{"compound": "the reaction CF2C(O)CHC(CF3)O* → CF3C(O)CHC(CF)O* + F* on Ru(0001)", "method": "RPBE//rev-vdW-DF2", "transition-state energy relative to the adsorbed reactant [eV]": 0.56}